Within r²SCAN, the (102) surface of BaPtZn [Pnma] is found to have a surface energy of 0.59 J/m2. Within r²SCAN, the (103) surface of NdPtSi [I41md] is found to have a surface energy of 1.46 J/m2. The point defect v_S^{0} in Cu6Zn3As4S12 [P1, triclinic] (under sulfur-rich conditions) was studied in r²SCAN, where its formation energy equals 1.87 eV. cubic perovskite strontium zirconate was studied in r2SCAN+rVV10, where its density equals 5.32 g/cm³, its energy above competing phases equals 54 meV/atom and its cohesive energy equals 6.89 eV/atom. Measurements on it find a density of 5.48 g/cm³ (cubic, theoretical (X-ray) density). A (001)-oriented surface of HfSiSe (hafnium silicon selenide) [P4/nmm, tetragonal] was studied in r²SCAN, where its surface energy equals 0.08 J/m2. rhombohedral Al4C3 [R-3m] was studied in r2SCAN+rVV10, where its density equals 3.00 g/cm³, its energy above competing phases equals -228 meV/atom and its cohesive energy equals 5.68 eV/atom. Experiment gives it a density of 2.99 g/cm³ (theoretical density). The (100) surface of Mn2Ge3O8 [C2/m] (atoms: as cut) was studied in r2SCAN+U+rVV10, where its semilocal ionisation energy equals 2.67 eV and its semilocal electron affinity equals 0.41 eV. MgSnSb2 [I-42d] was studied in r2SCAN+rVV10, where its elongation of the equilibrium shape equals 1, its flatness of the equilibrium shape equals 1, its share of the equilibrium shape on its main form of face equals 29 %, its mean surface energy of the equilibrium shape equals 0.614 J/m², its formation energy of a 5 nm particle equals -0.027 eV per atom and its sphericity of the equilibrium shape equals 0.97. The (011) surface of IrP3O9 [P-1] was studied in r²SCAN, where its surface energy equals 1.05 J/m2. MnSI [Pmmn, orthorhombic] was studied in r2SCAN+rVV10, where its volume equals 26.2 Å³/atom. Within r²SCAN, Hf2Cu2Ga3 [Cmmm, orthorhombic] is found to have a formation energy of -0.34 eV/atom. Within r2SCAN+rVV10, TbO(NO3) [P-421m, tetragonal] is found to have a density of 5.24 g/cm³ and an energy above competing phases of 54 meV/atom. A (10-10)-oriented surface of Zr5Pb3 [P63/mcm, hexagonal] was studied in r²SCAN, where its work function equals 4.21 eV. Within r2SCAN+rVV10, CaSeO3 (calcium selenite) [P21/c, monoclinic] is found to have a formation energy of -2.10 eV/atom. ScZnGa2 [P4/mmm] was studied in LDA, where its shear modulus equals 70 GPa and its Young's modulus equals 171 GPa. Within r2SCAN+rVV10, AgAu4 [I4/m] is found to have a magnetic moment of 0.00 μB/atom. Y8Ge3Te4Se [R-3m] was studied in r2SCAN+rVV10, where its volume equals 27.1 Å³/atom. Within r²SCAN, Fe5Sn [C2/m, monoclinic] is found to have a magnetic moment of 2.17 μB/atom. Within r2SCAN+U with independent particles and HSE06's gap, at long wavelengths, Ag2Zn2Mo3O12 [P1, triclinic] (gap: HSE06, wavelength: 589, thickness: 500) is found to have a long-wave refractive index by independent particles of 2.08 and a long-wave birefringence by independent particles of 0.033. Within r2SCAN+rVV10, Sr2TaO4 [I4/mmm, tetragonal] is found to have a shear modulus of 68 GPa and a Young's modulus of 178 GPa. A (210)-oriented surface of MnNiAs [Pnma, orthorhombic] was studied in RPBE, where its adsorption energy of H by RPBE equals -0.43 eV, its adsorption energy of OH by RPBE equals -0.03 eV and its adsorption energy of H less that of OH by RPBE equals -0.40 eV. Tc2FeSn3 [Cmmm, orthorhombic] was studied in r²SCAN, where its shear modulus equals 65 GPa and its Young's modulus equals 166 GPa. Within r²SCAN, BaTm2S4 [Pnma] is found to have a shear modulus of 38 GPa and a Young's modulus of 96 GPa. CaTeO4 [Pbcn] was studied in r²SCAN, where its density equals 4.63 g/cm³, its energy above competing phases equals -49 meV/atom and its cohesive energy equals 4.58 eV/atom. CdInAsS [R3m] was studied in the study of doping limits (r2SCAN, against HSE06's band edges), where its n-type doping limit below the conduction-band bottom equals -0.697 eV and its p-type doping limit above the valence-band top equals 0.07 eV. A (110)-oriented surface of α′-Ag3In [Pm-3m, cubic] was studied in r²SCAN, where its work function equals 4.22 eV. Within r²SCAN, the point defect v_N^{0} in Zr2SnN [P63/mmc, hexagonal] (under nitrogen-rich conditions) is found to have a formation energy of 3.75 eV. Within r²SCAN, a (321)-oriented surface of V6GeSi [Pm-3, cubic] is found to have a surface energy of 2.50 J/m2. Ge on Se's site in MgZnSe2 [P-4m2] was studied in the study of a defect (r2SCAN+rVV10, against HSE06's band edges), where its defect's formation energy in mid-gap, under the growth that favours it equals 2.82 eV. Within r2SCAN+rVV10, InSn4Bi [C2/m, monoclinic] is found to have a volume of 27.6 Å³/atom. Within r²SCAN, the (01-11) surface of Pd2CuGa6 [P-3m1] is found to have a work function of 4.39 eV. A (102)-oriented surface of NdZrIr [Pnma, orthorhombic] was studied in r²SCAN, where its surface energy equals 1.33 J/m2.